DFT results

tetragonal TaPd₂Zn [P4/mmm] by WC (remark: doubtful) → mean Fermi velocity 5.492 10⁵ m/s
cubic MgScPtRh [F4̄3m] by GGA-PBEsol → mean Fermi velocity 4.144 10⁵ m/s, shear modulus (Hill average) 40.07 GPa, Young's modulus (Hill average) 110.1 GPa, elastic constant C11 164.9 GPa, elastic constant C12 135.0 GPa, elastic constant C44 75.53 GPa
L12 Pd₃Au by OFR2 (remark: doubtful) → mean Fermi velocity 2.547 10⁵ m/s
cubic V₂MoFe [Fm3̄m] by LDA (remark: doubtful) → mean Fermi velocity 2.433 10⁵ m/s
orthorhombic ScInAuAl [Pmmm], using the ScInGaAl cell parameters by revTPSS (remark: doubtful) → mean Fermi velocity 6.732 10⁵ m/s
trigonal La₂Au [P3̄m1] by GGA-PBEsol (remark: doubtful) → mean Fermi velocity 3.489 10⁵ m/s
tetragonal La₂InGe [P4/mmm] by r²SCAN (remark: doubtful) → mean Fermi velocity 3.790 10⁵ m/s
Pt3Al [P-6m2] by r2SCAN-L (remark: doubtful) → mean Fermi velocity 6.679 10⁵ m/s
ScIn2Al [P4/mmm] by HSE (remark: doubtful) → mean Fermi velocity 5.644 10⁵ m/s
B2 MnPd [Pm3̄m], biaxially strained by +1% in the (110) plane by LDA (remark: not the ground state; doubtful) → mean Fermi velocity 4.335 10⁵ m/s
MgAl3 [Pm-3m], on the lattice of MgGa3 by HISS+SOC (remark: doubtful) → mean Fermi velocity 15.24 10⁵ m/s
rhombohedral BaCaPtGa [R3m] by WC (remark: doubtful) → mean Fermi velocity 3.298 10⁵ m/s